Calculated properties

compound & case & theory & remark & Zn 1s binding energy shift without final-state effects, relative to the Zn average in the defect-free film [eV] & initial-state Zn 1s core-level binding energy shift relative to the same atom in the defect-free structure [eV] \\
\hline
InGaZnO$_{4}$ (amorphous, quench rate = 3 K/ps) & Zn atom (bonded to 5 O; 3.81 Å from the defect) at an O vacancy holding one H (charge +1; as H on metal; the missing O was bonded to 2 Ga and 1 Zn; nearest metals Ga at 1.7 Å, Zn at 1.8 Å, Ga at 2.1 Å, Zn at 3.6 Å and In at 3.6 Å) & r2SCAN meta-GGA & not checked against measurements; a learned potential made the glass; includes a lasting rearrangement of the glass; without the cell's charged background, about 0.2 eV higher per unit of positive charge; with the core hole its sign may differ & 0.12 & 0.08 \\